Computed values

| Crystal | Symmetry | Case | Method | Remark | Result |
|---|---|---|---|---|---|
| RhB | P63/mmc | - | GGA-PBEsol | - | mean density of states in a window of roughly ±0.4 eV centred on E_F 0.131 states/eV per atom |
| PtPd₂In | P4/mmm | substitutional Au on the Pd site, x_Au = 12.5% | r²SCAN | - | mean density of states in a window of roughly ±0.4 eV centred on E_F 0.638 states/eV per atom |
| Nb₂IrCo₃ | P6₃/mmc | - | r2SCAN+rVV10 | doubtful: a missing or small moment may come from starting with too little spin, or none | mean density of states in a window of roughly ±0.4 eV centred on E_F 1.233 states/eV per atom |
| Mn₃B₂ | P4/mbm | neutral Mn monovacancy (4-fold site), 40 atoms per supercell | r²SCAN | - | mean density of states in a window of roughly ±0.4 eV centred on E_F 0.529 states/eV per atom; electron spin polarization in an energy window around E_F 30.01 %; net spin magnetic moment per cell 43.01 Bohr magnetons; largest atomic spin magnetic moment 2.368 Bohr magnetons |
| Ti₂WRu | P4/mmm | substitutional Pd on the Ru site, x_Pd = 25% | HSE | - | mean density of states in a window of roughly ±0.4 eV centred on E_F 0.590 states/eV per atom |
| Sc₃Ti₂TaN₆ | C2/m | - | HSE | - | mean density of states in a window of roughly ±0.4 eV centred on E_F 0.265 states/eV per atom |
| Ti₄ZnAl₁₁ | P4mm | - | TASK | - | mean density of states in a window of roughly ±0.4 eV centred on E_F 0.306 states/eV per atom |
| Ta₄Nb₂Mo | Cmmm | - | OFR2 | - | mean density of states in a window of roughly ±0.4 eV centred on E_F 0.943 states/eV per atom; E_mix (ref. Ta₄Nb₃ and Ta₄Mo₃, both P6/mmm) -6.115 meV per atom |
| Fe2GaAl | Pm-3m | - | GGA-PBEsol | - | mean density of states in a window of roughly ±0.4 eV centred on E_F 1.108 states/eV per atom; electron spin polarization in an energy window around E_F -57.71 %; largest atomic spin magnetic moment 0.699 Bohr magnetons |
| YHfGe | P4/nmm | neutral Y vacancy, 24-atom cell | GGA-PBEsol | - | mean density of states in a window of roughly ±0.4 eV centred on E_F 0.867 states/eV per atom |
| Ba₄LaSn₃O₁₂ | Im-3m | - | AM05 | - | mean density of states in a window of roughly ±0.4 eV centred on E_F 0.569 states/eV per atom |
| Sc₆PtSn₂ | P31m | substitutional Cd on the Sn site, 1 out of 12 | GGA-PBEsol | - | mean density of states in a window of roughly ±0.4 eV centred on E_F 1.258 states/eV per atom |
| MgLaGa₂Al | I-4m2 | neutral Mg monovacancy, 25 atoms per supercell | OFR2 | - | mean density of states in a window of roughly ±0.4 eV centred on E_F 0.407 states/eV per atom |
| Ca₂Rh₃Pt | R-3m | substitutional Mg on the Ca site, 1 out of 8 | HSE | - | mean density of states in a window of roughly ±0.4 eV centred on E_F 0.502 states/eV per atom |
| Ca₂Pt₃PdSi₄ | C222 | substitutional Sb on the Si site (site 2 of 3), 1 out of 12 | r²SCAN | - | mean density of states in a window of roughly ±0.4 eV centred on E_F 0.407 states/eV per atom |
| Sc3Ir2Sn | P4/mmm | - | v2-sregTM | - | mean density of states in a window of roughly ±0.4 eV centred on E_F 0.430 states/eV per atom |